First-principles data

With r2SCAN, we obtain for the yttrium zinc tin germanide Y2ZnSnGe [Pmmn] a states at Fermi level with spin-orbit coupling of 0.25 per eV per atom. Calculations on La2Cu3Ag [Fmmm] with r2SCAN yield an absorption of a small sphere in water (400 to 700 nm) of 29 μm²/μm³ and an absorption of a small sphere in water (700 to 1350 nm) of 3.1 μm²/μm³. Calculations on the 119Sn Mössbauer spectrum of potassium tin vanadium telluride KSnVTe4 [Pm] with r2SCAN+rVV10 yield an isomer shift against CaSnO3 or SnO2 (Sn) of 2.02 mm/s, a quadrupole splitting (Sn) of 0.06 mm/s, a field gradient Vzz (Sn) of -0.74 ×10²¹ V/m² and a field gradient's asymmetry (Sn) of 0.29. Calculations on Cs6Cd2O5 [Cm] with HSE06 yield a computed band gap of 2.65 eV. With r2SCAN, we obtain for the hafnium cobalt aluminum silicide Hf3CoAl3Si2 [P-62m] an electrons per atom (filled shells, Hf 5d) of 3.2, a band centre from the Fermi level (filled shells, Hf 5d) of -2.86 eV, an electrons per atom (filled shells, Co 3d) of 8.0, a band centre from the Fermi level (filled shells, Co 3d) of -2.27 eV, an electrons per atom (filled shells, Al 3p) of 2.3 and a band centre from the Fermi level (filled shells, Al 3p) of -4.25 eV. With r2SCAN+rVV10, we obtain for La4Se3S [Pm-3m] an elastic constant (C11) of 193 GPa, an elastic constant (C12) of 20.9 GPa and an elastic constant (C44) of 18.8 GPa. Calculations on CmTiO3Cl [C2/m] with r2SCAN yield an electron density of states mass of 11 m_e, an effective density of conduction states at 300 K of 9.1e+20 per cm³, a distance to the next conduction band of its spin of 0.12 eV, a hole mass of 9.8 m_e, a hole density of states mass of 9.1 m_e and an effective density of valence states at 300 K of 6.9e+20 per cm³. Calculations on C7H6ClNO [P21/c] with r2SCAN+rVV10 yield a nearest neighbours (H–O) of 0.99 Å, a nearest neighbours (C–H) of 1.08 Å, a nearest neighbours (C–N) of 1.28 Å, a nearest neighbours (C–C) of 1.38 Å and a nearest neighbours (C–Cl) of 1.74 Å. Calculations on the strontium lead oxide Sr4PbO5 [I4] with r2SCAN yield a mean electron effective mass of 0.81 electron masses. Calculations on the Ti-Pt-Zn compound Ti6PtZn [Pm-3] with r2SCAN yield an electrons per atom (filled shells, Ti 3d) of 3.0, a band centre from the Fermi level (filled shells, Ti 3d) of -1.29 eV, an electrons per atom (filled shells, Pt 5d) of 8.8, a band centre from the Fermi level (filled shells, Pt 5d) of -4.15 eV, an electrons per atom (filled shells, Zn 3d) of 9.9 and a band centre from the Fermi level (filled shells, Zn 3d) of -7.17 eV. With r2SCAN, we obtain for the europium tin sulfide Eu5Sn3S12 [Pmc21] a states at the Fermi level of 1.05 per eV per atom. Calculations on the cesium sodium iron hydride Cs2NaFeH6 [P-3m1] with r2SCAN yield a mean electron effective mass of 6.10 electron masses.